DFT results

compound & space group & theory & remark & magnetization M [μB per atom] \\
\hline
tetragonal Mn$_{2}$Ni$_{2}$GeTe & I$\bar{4}$2d & r2SCAN & - & 1.34 \\
NiSc2O4 & Cmc21 & r²SCAN+U & the magnetic order is undecided & 0.29 \\
monoclinic BiSc$_{3}$O$_{6}$ & P2$_{1}$/c & r²SCAN+rVV10 & - & 0.00 \\
triclinic BaHgGe$_{2}$O$_{6}$ & P$\bar{1}$ & r2SCAN & - & 0.00 \\
orthorhombic CuCr$_{3}$Se$_{5}$ & Pna2$_{1}$ & r2SCAN & the magnetic order is undecided & 1.00 \\
beta-Bi$_{2}$O$_{3}$ & - & r2SCAN & - & 0.00 \\
tetragonal ReFe & P4/nmm & r2SCAN & - & 1.38 \\
trigonal In$_{5}$GaAl$_{6}$O$_{18}$ & P$\bar{3}$1m & HSE06 & - & 0.00 \\
orthorhombic ZnGa$_{2}$SnN$_{4}$ & Pna2$_{1}$ & r2SCAN & - & 0.00 \\
rhombohedral BaCd$_{2}$(AsO$_{4}$)$_{2}$ & R$\bar{3}$ & r2SCAN & - & 0.00 \\
BiScIrO6 & Pnc2 & r²SCAN+rVV10 & - & 0.00 \\
monoclinic Ni$_{3}$AgAs$_{3}$ & Pm & r²SCAN+rVV10 & - & 0.00 \\
tetragonal CsTiS$_{2}$ & I$\bar{4}$m2 & HSE06 & the magnetic order is undecided & 0.25 \\
HgSnSe & Cmme & r²SCAN+rVV10 & - & 0.00 \\
monoclinic Mo$_{5}$O$_{14}$Cl$_{2}$ & P2$_{1}$ & r²SCAN+rVV10 & - & 0.00 \\
kyanite (Al$_{2}$SiO$_{5}$) & - & r2SCAN & - & 0.00 \\
Cs6K2AuTl11 & R-3c & r2SCAN & - & 0.00 \\
trigonal TiMn$_{2}$C$_{2}$ & P$\bar{3}$m1 & r2SCAN & - & 0.79 \\
monoclinic Ba$_{2}$LaTaO$_{6}$ & P2$_{1}$/c & r2SCAN & - & 0.00 \\
Rb8Ba6Lu6PdTe7O42 & R-3 & r2SCAN & - & 0.00 \\
Pd2CoSb & Fm-3m & PBEsol & the magnetic order is undecided & 0.41 \\
rhombohedral ThMo$_{2}$Tc$_{3}$O$_{14}$ & R$\bar{3}$m & r²SCAN+U & - & 0.00 \\
Mn7As3 & P63mc & r²SCAN+rVV10 & - & 0.00 \\
monoclinic AgV$_{2}$O$_{5}$ & C2 & r²SCAN+U & - & 0.00 \\
tetragonal BaAg$_{3}$P & I4/mmm & r2SCAN & - & 0.00 \\
tetragonal CoRhPt & I4mm & r2SCAN & - & 1.16 \\
wurtzite AlAs & - & r²SCAN+rVV10 & - & 0.00 \\
monoclinic Ni$_{3}$HfO$_{5}$ & Pc & r²SCAN+U & - & 0.00 \\
monoclinic CaAu$_{3}$BiF$_{2}$ & P2$_{1}$/m & r2SCAN & - & 0.00 \\
CrO3 & Ama2 & r2SCAN & - & 0.00 \\
orthorhombic YAl(BO$_{3}$)$_{2}$ & Ibam & r²SCAN+rVV10 & - & 0.00 \\
orthorhombic CoC$_{4}$ & Pmmm & r²SCAN+rVV10 & - & 0.00 \\